Calculated properties

- FeSO4 (Pmn21): HSE06 (remark: not the ground state) lattice constant a 6.018 Å, b-axis length 4.783 Å, c-axis lattice parameter 4.719 Å
- MnFe₄Co₃ intermetallic (R3̄m, no. 166), neutral Fe_{Mn}, 32 atoms per supercell: PBEsol N(E) within ~0.4 eV of EF 0.708 states/eV per atom, spin polarisation of the electronic states near the Fermi level 4.14 %, total spin moment ms of the cell 71.45 μ_B, maximum spin magnetic moment on a single atom 2.699 μ_B
- lithium magnesium zinc nitride Li₂MgZnN₂ (R3m, no. 160): HISS calculated largest gap near EF 3.424 eV, calculated highest occupied to lowest unoccupied eigenvalue gap 3.424 eV
- BaPdP, (11-20) film, about 8 Å thick (on the ordered crystal's own axes), with Ca for the outermost Ba: PBEsol ⟨dNN⟩ 2.555 Å, vertical distance between the top and bottom atoms 5.908 Å, first-neighbor distance from a substitutional site to the film's host atoms 3.043 Å
- Cd₄SSe₃ (Amm2, no. 38): r2SCAN lattice constant a 4.292 Å, b-axis length 8.587 Å, c-axis lattice parameter 12.13 Å
- hexagonal YSi₂: HSE06 N(E) within ~0.4 eV of EF 0.468 states/eV per atom
- YCoGa (P-62m), (10-10) surface, 17.9 Å film: HSE06 (remark: doubtful: it includes the strain energy of another functional's geometry) γ_surf 1.50 J/m2
- Fe₃Pt₅CoNi intermetallic (Pm, no. 6): r2SCAN V/N 13.7 Å³ per atom
- LaAgSeSO8 (P3m1): SevenNet-0 (machine-learned potential) formation energy per atom -1.52 eV atom⁻¹
- Sc₄RuZnGa₂ intermetallic (R3̄m, no. 166): r2SCAN calculated bandgap energy 0.00 eV
- strontium magnesium palladium silicide SrMgPdSi₂ (I4̄m2, no. 119), Co_{Pd}, substituted fraction x = 1/5: r2SCAN N(E) within ~0.4 eV of EF 0.357 states/eV per atom, spin polarisation of the electronic states near the Fermi level -12.47 %, total spin moment ms of the cell 1.62 μ_B, maximum spin magnetic moment on a single atom 1.627 μ_B
- TaNb₂ intermetallic (Cmmm, no. 65), neutral Hᵢ, 24-atom supercell, Ta-rich conditions: TM (remark: doubtful: it includes the strain energy of another functional's geometry) formation energy E_f -0.52 eV